Computed values

ordered SrS0.25Se0.75 (P4/mmm) | PET-OMat-S (machine-learned potential) (remark: without LO-TO splitting) | highest-frequency Γ mode without LO–TO splitting: 215 cm⁻¹
MgSe2 (R-3m), biaxial ε∥ = +1.2%, (0001) plane | PET-OMat-S (machine-learned potential) (remark: without LO-TO splitting) | highest-frequency Γ mode without LO–TO splitting: 266 cm⁻¹
Sn3Ge5 (Cm) | MACE-MPA-0 (machine-learned potential) (remark: without LO-TO splitting) | highest-frequency Γ mode without LO–TO splitting: 226 cm⁻¹
BeZnS2 (Pmc21) | r²SCAN (remark: without LO-TO splitting) | highest-frequency Γ mode without LO–TO splitting: 575 cm⁻¹